Calculated properties

crystal  symmetry  experiment  functional  result
Li$_{4}$CrVO$_{6}$  C2, #5  -  r2SCAN+U shifted to the HSE06 gap  long-wavelength refractive index 2.25; ion-clamped dielectric constant 5.05; RI at 589 nm 2.46; long-wavelength birefringence 0.204; birefringence at 589 nm 0.322; direct absorption onset at α = 1 μm⁻¹ 2.50 eV
SrPd$_{2}$F$_{8}$  C2/m, #12  -  r2SCAN shifted to the HSE06 gap  long-wavelength refractive index 1.85; ion-clamped dielectric constant 3.44; RI at 589 nm 2.00; long-wavelength birefringence 0.434; birefringence at 589 nm 0.718; direct absorption onset at α = 1 μm⁻¹ 3.27 eV
Rb$_{2}$GeF$_{6}$ (rubidium hexafluorogermanate)  P6$_{3}$mc, #186  Rb2GeF6 (phase not stated): refractive index = 1.3898 (at 589 nm, least principal value)  r2SCAN shifted to the HSE06 gap  long-wavelength refractive index 1.42; ion-clamped dielectric constant 2.03; RI at 589 nm 1.43; long-wavelength birefringence 0.004; birefringence at 589 nm 0.004; ν$_{d}$ 110
Y$_{2}$FePuO$_{8}$  Cmmm, #65  -  r2SCAN+U shifted to the HSE06 gap  long-wavelength refractive index 2.30; ion-clamped dielectric constant 5.31; RI at 589 nm 2.51; long-wavelength birefringence 0.340; birefringence at 589 nm 0.510; direct absorption onset at α = 1 μm⁻¹ 2.72 eV
Cd$_{2}$NiF$_{6}$  P4$_{2}$/mnm, #136  -  r2SCAN+U shifted to the HSE06 gap  long-wavelength refractive index 1.54; ion-clamped dielectric constant 2.38; RI at 589 nm 1.56; long-wavelength birefringence 0.028; birefringence at 589 nm 0.028; ν$_{d}$ 60
Na$_{2}$NpBr$_{6}$  P4$_{2}$/mnm, #136  -  r2SCAN+rVV10 shifted to the HSE06 gap  long-wavelength refractive index 1.79; ion-clamped dielectric constant 3.21; RI at 589 nm 1.84; long-wavelength birefringence 0.030; birefringence at 589 nm 0.037; ν$_{d}$ 20
ScVO2(SeO3)2  P21/c  -  r2SCAN shifted to the HSE06 gap  long-wavelength refractive index 1.92; ion-clamped dielectric constant 3.71; RI at 589 nm 1.97; long-wavelength birefringence 0.103; birefringence at 589 nm 0.113; ν$_{d}$ 26
Ag₂CeFr₂Te₄  #12  -  r2SCAN+rVV10 shifted to the HSE06 gap  long-wavelength refractive index 2.77; ion-clamped dielectric constant 7.66; RI at 589 nm 2.78; long-wavelength birefringence 0.437; birefringence at 589 nm 0.159; direct absorption onset at α = 1 μm⁻¹ 1.10 eV
SrCa$_{2}$SnH$_{2}$  Cmcm, #63  -  r2SCAN shifted to the HSE06 gap  long-wavelength refractive index 3.36; ion-clamped dielectric constant 11.3; RI at 589 nm 3.75; long-wavelength birefringence 0.153; birefringence at 589 nm 0.116; direct absorption onset at α = 1 μm⁻¹ 1.19 eV
NiFeCrO$_{4}$  P2$_{1}$, #4  -  r2SCAN+U shifted to the HSE06 gap  long-wavelength refractive index 2.17; ion-clamped dielectric constant 4.73; RI at 589 nm 2.26; long-wavelength birefringence 0.013; birefringence at 589 nm 0.021; ν$_{d}$ 16
CaPa2Se6  C2/m  -  r2SCAN+rVV10 shifted to the HSE06 gap  long-wavelength refractive index 2.53; ion-clamped dielectric constant 6.41; RI at 589 nm 2.91; long-wavelength birefringence 0.204; birefringence at 589 nm 0.341; direct absorption onset at α = 1 μm⁻¹ 2.40 eV
C10H8I2N2Zn  C2/c  -  r2SCAN+rVV10 shifted to the HSE06 gap  long-wavelength refractive index 1.87; ion-clamped dielectric constant 3.50; RI at 589 nm 1.94; long-wavelength birefringence 0.283; birefringence at 589 nm 0.348; ν$_{d}$ 15
Na$_{3}$PaNp$_{3}$S$_{8}$  R-3m, #166  -  r2SCAN shifted to the HSE06 gap  long-wavelength refractive index 2.42; ion-clamped dielectric constant 5.85; RI at 589 nm 2.74; long-wavelength birefringence 0.432; birefringence at 589 nm 0.860; direct absorption onset at α = 1 μm⁻¹ 1.58 eV
V2Te2O7F2  P-1  -  r2SCAN+U+rVV10 shifted to the HSE06 gap  long-wavelength refractive index 2.04; ion-clamped dielectric constant 4.16; RI at 589 nm 2.09; long-wavelength birefringence 0.251; birefringence at 589 nm 0.269; ν$_{d}$ 29
Bi$_{3}$GaS$_{6}$  Cmc2$_{1}$, #36  -  r2SCAN+rVV10 shifted to the HSE06 gap  long-wavelength refractive index 3.25; ion-clamped dielectric constant 10.5; RI at 589 nm 3.85; long-wavelength birefringence 0.071; birefringence at 589 nm 0.086; direct absorption onset at α = 1 μm⁻¹ 2.37 eV
SrTiF$_{6}$ (strontium fluorotitanate)  R-3, #148  -  r2SCAN shifted to the HSE06 gap  long-wavelength refractive index 1.47; ion-clamped dielectric constant 2.15; RI at 589 nm 1.48; long-wavelength birefringence 0.005; birefringence at 589 nm 0.005; ν$_{d}$ 54